First-principles data

compound  symmetry  system  theory  remark  result
dissociation step *SiH(CH3)2 → *SiHCH3 + *CH3 on the (111) facet of Ni  -  -  rev-vdW-DF2  not checked against measurements  energy change of the surface reaction, each species adsorbed on its own -0.02 eV
polar orthorhombic (Pca21) ZrO2 with Ba on 9.38% of the cation sites and compensating vacancies on 4.69% of the O sites  -  cell relaxed to zero stress, single Zr29Ba3O61 SQS, all units switched together through Pbcm, oxygen penetrating the cation planes  r²SCAN+rVV10  the polar phase is strongly distorted; includes an atom's hop to another site  mean anion displacement relative to the cations 0.769 Å; effective charge per anion over the polarisation reversal path -2.00 e
aqueous half-reaction [Co(H2PO4)(H2O)5]²⁺ + e⁻ ⇌ [Co(H2PO4)(H2O)5]⁺  -  ligand, in any protonation state: phosphate  PBE0-D3(BJ)/SMD//B3LYP-D4 with 12 explicit outer waters  the method's mean absolute error on like measurements is 0.19 V; a structure keeps a stray imaginary mode  standard half-cell reduction potential versus SHE 2.03 V
gas-phase reaction [La(NHtBu)3]2 → 2 La(NHtBu)3  -  -  ωB97M(2)//PBE0-D3(BJ)  not checked against measurements  ΔH_diss at 298 K 220.7 kJ mol⁻¹
Ti2AlC  P63/mmc  Si migration by the vacancy mechanism, on Al's site, paired with a vacancy of Al  HSE06 on r²SCAN geometries  not checked against measurements; a hybrid on so coarse a k-mesh is unreliable in a metal; activation energies built on it missed their lab check  migration energy in the (001) plane 0.99 eV
single tantalum adatom at a close-packed step of W(110)  -  -  transition-state theory on RPBE with r²SCAN+rVV10's prefactor  the same calculation in r2SCAN+rVV10 missed its lab check on barriers  step-edge diffusion hop rate per path along the lower side of the step at 25 °C 0.40 s⁻¹; step-edge diffusion hop rate per path along the lower side of the step at 100 °C 140 s⁻¹; step-edge diffusion hop rate per path along the lower side of the step at 250 °C 120000 s⁻¹; step-edge diffusion hop rate per path along the lower side of the step at 400 °C 4.7e+06 s⁻¹
1,3-dimethylimidazol-2-ylidene adsorbed on TiN(111), with a full layer of NH in the places of the next N  -  intact molecule, surface coverage 1.08 nm^-2  rev-vdW-DF2  not checked against measurements; an idealized termination  adsorption energy (negative if bound) -0.56 eV
H/Si(001)-(2×1), H-covered everywhere but the reaction site  -  reaction SiCl2(g) → SiCl2* (addition to dangling bonds; the Si atom bridges the two sites) at the two atoms of one dimer (bare Si and bare Si), periodic surface cell, 2.36 nm²  RPBE//r²SCAN+rVV10  r2SCAN+rVV10 missed its lab check on barriers; a lower path may exist  energy barrier measured from the adsorbed state 0.73 eV; transition-state energy relative to the separated reactants -0.57 eV; reverse barrier height Eb,rev 1.28 eV
PFO on the (211) surface of rhodium  -  -  rev-vdW-DF2  -  net adsorbate charge (Bader partitioning of the electron density) -0.28 e; ΔΦ upon adsorption (1 adsorbate per 1.07 nm²) 0.27 eV; highest harmonic vibrational frequency of the adsorbate 866 cm-1
a free-standing (101) film of 12 cation layers cut from polar orthorhombic (Pca21) HfO2  -  polar axis c, bare  r²SCAN+rVV10  not checked against measurements  E(parent bulk) − E(monoclinic P21/c bulk) 44.8 meV per cation
antipolar orthorhombic (Pbca) ZrO2 doped with 3.12 cat.% Sr, charge-compensated by oxygen vacancies on 1.56% of the O sites  -  in-plane cell vectors of the polar phase's (111) plane scaled by 0% biaxial strain, own orientation of lowest energy, one special quasi-random Zr31SrO63 cell  HSE06 on r²SCAN+rVV10 geometries  not checked against measurements  relative energy (polar Pca2_1 film = 0) -6.8 meV per formula unit
the aqueous cleavage of the Ga-P bond of Ga(OH)2(H2O)-PH2 (a cluster model of GaP) by acid hydrolysis with H3O⁺  -  2 further explicit waters, etchant at 1 mol/L, hydrolysis  PBE0-D3(BJ)/SMD//B3LYP-D4  this method missed its lab check; a structure keeps a stray imaginary mode; includes the metal's uptake of water; the metal may hold too few waters  free-energy change at 25 °C from the separated reactants to the intermediate with the bond unbroken and no new group besides water on the metal -12.2 kJ mol⁻¹
theta-CuAl2  I4/mcm  -  r²SCAN + spin-orbit coupling  not checked against measurements  resistivity–mean free path product for transport along a, constant-λ approximation 8.43 ×10⁻¹⁶ Ω m²; resistivity–mean free path product for transport along c, constant-λ approximation 6.83 ×10⁻¹⁶ Ω m²; directionally averaged resistivity–mean free path product, constant-λ approximation 7.82 ×10⁻¹⁶ Ω m²
amorphous InGaZnO4 of low density (4.75 g/cm³)  -  Zn atom (bonded to 4 O; 2.53 Å from the defect) at interstitial H (charge -1; as a hydroxyl; nearest metals Ga at 2.4 Å, Ga at 2.5 Å, Zn at 2.5 Å, Zn at 3.2 Å and In at 3.4 Å)  HSE06 on r²SCAN geometries  such values missed their lab check; a learned potential made the glass; metals trap two of the electrons, and in HSE06 such forms are almost never as stable as charge +1; includes a lasting rearrangement of the glass  ⁶⁷Zn quadrupolar coupling constant C_Q 23.6 MHz
the Σ41 (540)[001] symmetric tilt grain boundary in CsCl-type RuAl  -  -  RPBE  not checked against measurements; a lower structure may exist; may depend on the cell's size  grain boundary energy per unit area 1.254 J m-2
aqueous [BiF(OH)(H2O)3]⁺  -  square pyramidal, singlet  ωB97M-V/SMD//B3LYP-D4 with 12 explicit outer waters  -  total IAO charge of the explicit outer hydration shell 0.29 e